DFT results

BEEF-vdW on rev-vdW-DF2 geometries predicts that an ordered monolayer of the thiol C10H5F17S (R-SH → RS* + ½ H2, R = 1H,1H,2H,2H-perfluorodecyl) on clean silver (111) surface (2.32 molecules per nm², 1 per cell) (remark: not checked against measurements; without the metal adatoms that real thiolates bind) has a reaction energy per molecule relative to the uncoated surface and gas-phase molecules (negative = favorable) of -1.18 eV.
ωB97M-V//ωB97X-D3(BJ) gives the gas-phase dissociation NiCp2 → NiCp + Cp (remark: not checked against measurements) a 0 K bond dissociation energy of 3.38 eV.
transition-state theory on r2SCAN+rVV10 (no better than guessing on published processes) gives the initial uptake of RuO4 with no inhibitor on bare NiSi(010), in the setting Pnma, whose b is the shortest axis versus amorphous SiO2 with 4.1 OH per nm² (precursor at 10 Pa) (remark: this method missed its lab check on sticking probabilities; first steps on ideal surfaces, not a film's selectivity; one patch of a glass that a learned potential made; the limits are for a further step that takes 1 s or no time; the slab has a lower form; this approach missed its lab check on selectivity; uptake on NiSi(010) may be too high) a log₁₀ of uptake rate on NiSi(010) over SiO$_{2}$ (lower limit, 150 °C) of 11.3, a log₁₀ of uptake rate on NiSi(010) over SiO$_{2}$ (lower limit, 250 °C) of 10.0, a log₁₀ of uptake rate on NiSi(010) over SiO$_{2}$ (lower limit, 350 °C) of 9.1, an upper estimate of the log10 relative uptake rate, NiSi (010) versus SiO$_{2}$, at 150 °C of 23.4, an upper estimate of the log10 relative uptake rate, NiSi (010) versus SiO$_{2}$, at 250 °C of 22.0 and an upper estimate of the log10 relative uptake rate, NiSi (010) versus SiO$_{2}$, at 350 °C of 21.1.
PBEsol predicts that the vacancy-Ga pair ($\mathrm{Vac_{Mg}}$–$\mathrm{Ga_{Mg}}$) in magnesium monoxide (MgO) (Fm$\bar{3}$m) (in the lowest form on its migration path) (remark: a rival form or path lies close; not checked against measurements) has an Ω$_{rel}$ for q = -1 with E$_{F}$ at the valence-band maximum of 1.3 Å³ and a relaxation volume at charge -1, Fermi level at the bottom of the conduction band of -8.4 Å³.
r²SCAN predicts that C on Si's site next to interstitial H in β-Si3N4 (P63/m) (net spin 1 μB at charge 0 and 0 μB at charge -1, in a metastable form at charge 0) (remark: it has rearranged away from the named sites; one charge is never the lowest (negative U); such barriers missed their lab check, and real ones can be far lower) has a classical electron trapping barrier from configuration-coordinate potential energy curves, defect charge 0 before capture of 2.18 eV and a Marcus-theory energy barrier to hole capture, initial charge -1 of 0.04 eV.
ωB97M-V//ωB97X-D3(BJ) gives the gas-phase reaction Mo(CO)5 + SiF(OH)(OSiH3)2 → MoH(OSiF(OSiH3)2)(CO)5 (second reactant: a molecular model of a silanol beside a fluoride; surface modeled: silica) (remark: not checked against measurements) an enthalpy of activation at 298 K (singlet pathway, from separated reactants) of 62.6 kJ/mol.
ωB97M-V//ωB97X-D3(BJ) predicts that gaseous Zn(NEt2)2 (name: bis(diethylamido)zinc) has a N(2p) character of the hole left by vertical ionisation of 75 %, a H(1s) character of the hole left by vertical ionisation of 18 % and an RMS radius of the vertically ionized orbital of 1.5 Å.
r²SCAN predicts that substitutional Be on the Hf site in baddeleyite-type hafnium(IV) oxide (charge -2, Be relaxed off the site, like an interstitial beside a vacancy) has a distance r(Be–O) to the nearest O (counting atoms neighbouring Be or its initial position) of 1.53 Å, a Be–O stretching force constant for the nearest O among the neighbors of Be and of its initial site of 12.0 eV/Å², a d(Be–O) for the 2nd closest O neighboring Be or its starting site of 1.55 Å, a Be–O stretching force constant for the 2nd nearest O atom among the neighbors of Be and of its initial site of 9.9 eV/Å², a Be–O distance for the 3rd nearest O atom among the neighbors of Be and of its initial site of 1.59 Å and a longitudinal spring constant between beryllium and its 3rd nearest oxygen atom among the neighbors of its relaxed and initial positions of 7.7 eV/Å².
PBEsol ΔSCF on r2SCAN+rVV10 geometries predicts that a Si atom (in Cl3Si; bonded to 3 Cl, and to O of the surface) of reacted SiCl4 (split into Cl3Si (on O) and Cl (on Si)) on SiO$_{2}$ (amorphous, Si-CH$_{3}$ coverage 4.1 nm⁻²) (coverage 0.69 per nm²) (remark: not checked against measurements; one small patch, and a learned potential made the glass; other products may be lower) has a Si 2p3/2 XPS peak shift in binding energy, referenced to Si with 4 bonded Cl neighbours in SiCl$_{4}$ vapour of -1.60 eV.
r2SCAN-D4//ωB97X-D3(BJ) predicts that the gas-phase dissociative ionization e⁻ + RhO(OH)2 → Rh(OH)2⁺ + O + 2 e⁻ (remark: not checked against measurements; a ground state's spin is unsure) has a thermochemical onset at 0 K of 13.47 eV.
r²SCAN gives S-decorated Σ5 (210)[001] symmetric tilt GB in face-centred cubic Cu (substituting for Cu, 3.5 solute atoms per nm²) a minimum S–Cu separation of 2.24 Å, a sulfur solute charge by Bader partitioning of -0.81 e and an expansion normal to the boundary relative to the clean boundary of 0.07 Å.
ωB97M-V//ωB97X-D3(BJ) predicts that the gas-phase dissociation Si(NMe2)3⁻ → Si(NMe2)2 + NMe2⁻ (remark: not checked against measurements) has a dissociation energy at 0 K of 2.54 eV.
rev-vdW-DF2 gives stepped Rh(211) with one Rh atom at a depth of 2.2 Å replaced by Ni a perpendicular height of nickel measured from the outermost atoms of the clean surface of -2.29 Å, a Ni displacement from the ideal lattice site of 0.05 Å, a nearest Ni–Rh separation of 2.59 Å, an atoms-in-molecules (AIM) charge of nickel of 0.20 e and a max. host atom displacement of 0.07 Å.
scalar-relativistic r2SCAN gives a free pair of neutral fluorine and antimony atoms (lowest electronic state found, relative to the separate atoms) (remark: not checked against measurements) a potential energy of interaction with the atoms 1.1 Å apart of 43.38 eV, a potential energy of interaction with the atoms 1.2 Å apart of 23.82 eV, a potential energy of interaction with the atoms 1.3 Å apart of 11.83 eV, a potential energy of interaction with the atoms 1.4 Å apart of 4.606 eV, a potential energy of interaction with the atoms 1.5 Å apart of 0.336 eV and a potential energy of interaction with the atoms 1.6 Å apart of -2.111 eV.
transition-state theory on r2SCAN+rVV10 gives one Xe atom on free-standing pristine graphene (remark: not checked against measurements; bonds of the sheet break open; rough, by a factor of ten or more; no tunnelling) a log₁₀ of the per-pore translocation rate in s⁻¹ from gas at 25 °C and 1 bar of -336.8, a common logarithm of the kinetic prefactor in s⁻¹ for transmission through one opening from gas at 1 bar and 25 °C of 5.0, a log₁₀ of the per-pore translocation rate in s⁻¹ from gas at 400 °C and 1 bar of -146.2 and a common logarithm of the kinetic prefactor in s⁻¹ for transmission through one opening from gas at 1 bar and 400 °C of 5.2.
HSE06 predicts that the Ga self-interstitial in monoclinic gallium sesquioxide (charge +2, spin 1/2, about Cs symmetry, nucleus: O with 4 Ga at 1.90 to 2.12 Å, 1.9 Å from the atom with the most spin, mean of 2 alike) (remark: this charge is never the stable one) has an oxygen-17 hyperfine interaction tensor eigenvalue closest to zero of -66.1 MHz, an intermediate-magnitude principal value of the ¹⁷O hyperfine tensor of -66.3 MHz, a ¹⁷O A-tensor eigenvalue of largest magnitude of -96.0 MHz and a core correction A$_{1c}$ to the ¹⁷O Fermi-contact hyperfine coupling of 7.03 MHz.
LAK ΔSCF on r2SCAN geometries gives an O atom (neighbours Zn at 1.90 Å (which has 5 O), In at 2.01 Å (4 O), In at 2.03 Å (5 O)) in InGaZnO$_{4}$ (amorphous, low density, 4.75 g/cm³) (defect-free, quenched sample 2) (remark: not checked against measurements; a learned potential made the glass) an O 1s binding energy relative to the average for oxygen in the defect-free film of -0.66 eV.
HSE06 predicts that Ge on Al's site in rhombohedral LaAlO3 (R-3c) (in its lowest form at each charge) (remark: rough, as the host's stress is far from linear; not checked against measurements) has an Ω$_{rel}$ for q = +1 with E$_{F}$ at the valence-band maximum of 1.6 Å³, a relaxation volume at charge +1, Fermi level at the bottom of the conduction band of 0.2 Å³, a change in formation energy per unit tensile biaxial strain in the (001) plane for charge state +1 with the Fermi level at the valence band maximum of -35 meV/% and a linear coefficient of E$_{f}$(ε) for uniaxial stress in the [100] direction, ε > 0 in tension, charge state +1, ε$_{F}$ at the VBM of -8 meV/%.
ωB97M-V/SMD//B3LYP-D4 predicts that the scission of the germanium–oxygen bond in Ge(OH)$_{3}$-OSiH$_{3}$ (a molecular model for the oxide of SiGe) by NH$_{3}$ in water (3 further explicit waters, etchant at 1 mol/L, associative path) (remark: this method missed its lab check) has a ΔE(IM3, adduct) relative to separated reactants of -35.1 kJ/mol, an E$_{el}$(TS4, Ge–O cleavage) − E$_{el}$(separated reactants) of -34.2 kJ/mol and a ΔE$_{elec}$ of the product complex vs. separated reactants of -58.5 kJ/mol.
scalar-relativistic r2SCAN gives a free pair of neutral chlorine and cesium atoms (lowest electronic state found, relative to the separate atoms) (remark: not checked against measurements) a potential energy of interaction with the atoms 2 Å apart of 1.496 eV, a potential energy of interaction with the atoms 2.2 Å apart of -1.783 eV and a potential energy of interaction with the atoms 2.4 Å apart of -3.485 eV.
PBEsol predicts that Pd on Ge's site in zinc-blende GeSi (F-43m) (ordered model, neutral) (remark: rough, as its electronic state depends on the k-points; the force constants are rough) has a Pd self-force constant along the softest principal axis of 10.2 eV/Å², a middle eigenvalue of the on-site force-constant matrix of Pd of 10.3 eV/Å² and a maximum principal value of the onsite force-constant tensor Φ$_{ii}$ of the palladium atom of 16.2 eV/Å².
ωB97M-V//ωB97X-D3(BJ) predicts that gaseous WHCl3 (name: trichlorohydridotungsten) has a ground-state spin multiplicity (2S + 1) of 3.
r2SCAN+rVV10 predicts that a fluorinated w-ZnO(0001) slab (bridging F: 5.6 nm⁻²) with 5.5 HF nm⁻² adsorbed (1.08 nm² cell) (remark: a rebuilt layer, which a real surface needn't reach; the polar slab has an unscreened field) has a ⟨q$_{Bader}$⟩ before modification, lifted surface O bonded to 1 added H of -1.29 e, a mean Bader charge of lifted surface O bonded to 1 H from the added atoms, after modification of -1.22 e, a ⟨d(O–Zn)⟩ before modification (unbroken back bonds, lifted surface O bound to 1 added H) of 1.954 Å and a mean interatomic distance r(O–Zn) in the modified structure for intact back bonds of outward-displaced surface O coordinated by 1 added H of 2.081 Å.
transition-state theory on ωB97M-V//r2SCAN+rVV10 gives the reaction C4H4N* + H2 → pyrrole + H* at a full inhibitor layer of pyrrole (bound by pyrrole + OH* → C4H4N* + H2O; 2.7 per nm²) on amorphous Al2O3 with 7.2 OH per nm² (1.11 nm² cell, gas at 10 Pa) (remark: r2SCAN+rVV10 missed its lab check on layers' densities and losses; a higher saddle may lie on the way; one patch of a glass that a learned potential made; the slab has a lower form) a log₁₀ of the net reaction rate per surface site (s⁻¹) at 150 °C, side reactions ignored of -18.5, a log₁₀ of the net reaction rate per surface site (s⁻¹) at 250 °C, side reactions ignored of -14.5, a log₁₀ of the net reaction rate per surface site (s⁻¹) at 350 °C, side reactions ignored of -11.8 and a log₁₀ of the net reaction rate per surface site (s⁻¹) at 450 °C, side reactions ignored of -9.9.